First-principles data

Q: What does HSE give for a (1 0 0)-oriented surface of γ-tellurium(IV) oxide (4.3 Å slab)?
A: The electron affinity (EA) is 2.01 eV.

Q: What does HSE give for orthorhombic tin(II) selenide [Pnma, orthorhombic]?
A: The theoretical band-gap energy is 0.95 eV.
In experiments on it, the band gap is 0.9 eV (approximate).

Task: estimate the PET-OMat-S (machine-learned potential) result for tantalum incorporated on the titanium sublattice in tetragonal ZrTi₂Pt₉ [P4/mmm, tetragonal] (site fraction 1/4).
Answer: energy of substitution 0.97 eV

Task: estimate the rVV10 result for a neutral platinum-site vacancy (next to 2 S, 2 Se and 2 Te) in triclinic ordered PtS₀.₈Se₀.₆Te₀.₆ [P1, triclinic] (30-atom simulation cell, with respect to the elemental phases) (remark: doubtful: the cell, or its vacuum, may be too small for this result).
Answer: formation enthalpy 1.81 eV

Task: estimate the r²SCAN result for a (1 0 0)-oriented surface of orthorhombic PbCdSnTe₃ [Imm2, orthorhombic] (4.4 Å slab).
Answer: electron affinity (EA) 3.60 eV

Q: What does r²SCAN give for a (1 1 0)-oriented surface of tetragonal ScNbCo₂ [P4/mmm, tetragonal] (8.6 Å slab)?
A: The theoretical band-gap energy is 0.00 eV.

Task: estimate the r²SCAN result for rhombohedral CoPt₂Cu [R3̄m, rhombohedral].
Answer: a 2.709 Å, c-axis lattice parameter 25.58 Å, mass density 15.70 g/cm³, average distance from each atom to its closest neighbor 2.635 Å and shortest interatomic contact 2.626 Å

Task: estimate the r²SCAN+D3(BJ) result for an isolated sheet of gamma-H₄NBr (1 ML).
Answer: formation enthalpy -0.59 eV per atom

Q: What does GGA-PBEsol give for a (1 0 0)-oriented surface of orthorhombic MgZn₂Se₂Te [Imm2, orthorhombic] (8.3 Å slab)?
A: The theoretical band-gap energy is 2.14 eV.

Task: estimate the r²SCAN result for a neutral indium-site vacancy (site 3 of 3) in orthorhombic In₃GaAl₃P₇ [Imm2, orthorhombic] (28-atom simulation cell, with respect to the elemental phases).
Answer: formation enthalpy 4.75 eV

Q: What does r²SCAN give for a neutral cobalt-site vacancy (next to 8 Co and 4 Nb) in tetragonal TaNbCo₅Ni [P4/mmm, tetragonal] (32-atom simulation cell)?
A: The spin polarization near EF is -59.96 % and the maximum spin magnetic moment on a single atom is 0.907 μ_B.

Q: What does r²SCAN+SOC give for sulfur incorporated on the carbon sublattice (next to 4 Mo and 2 W) in orthorhombic ordered W₀.₅Mo₀.₅C [Imm2, orthorhombic] (site fraction 1/16)?
A: The N(E) within ~0.4 eV of EF is 0.166 states/eV per atom.

Task: estimate the GGA-PBEsol result for ZnCdGaNO2 [P21].
Answer: electron effective mass 0.10 mₑ

Task: estimate the EAM (force field) result for trigonal MoCoNi [P3m1, trigonal].
Answer: lowest q = 0 optical phonon frequency ν_opt (minus sign if imaginary) 71.90 cm⁻¹

Q: What does r²SCAN give for carbon incorporated on the nitrogen sublattice (site 3 of 7) in rhombohedral In₃GaAl₃N₇ [R3m, rhombohedral] (site fraction 1/21)?
A: The a is 3.284 Å, the c-axis lattice parameter is 57.30 Å, the avg. dopant–NN distance (4 neighbors) is 2.041 Å and the relative change in volume per atom is 0.356 %.

Q: What does GGA-PBEsol give for PtCoGe [P3m1]?
A: The lowest q = 0 optical phonon frequency ν_opt (minus sign if imaginary) is 90.93 cm⁻¹.